DFT results

o-hafnium oxide (space group Pca2₁), magnesium replacing hafnium (Mg_Hf), charge -1, spin 1/2, about C1 symmetry, nucleus: Hf with 7 O at 2.02 to 2.26 Å, 2.26 Å from the atom with the most spin; HSE06 (remark: this charge is never the stable one; the electron may be partly the host's own; the isotropic part lacks core polarization); isotropic component of the ¹⁷⁷Hf hyperfine tensor -15.3 MHz; ¹⁷⁷Hf dipolar HFC A_dip (A∥ = A_iso + 2A_dip) -0.70 MHz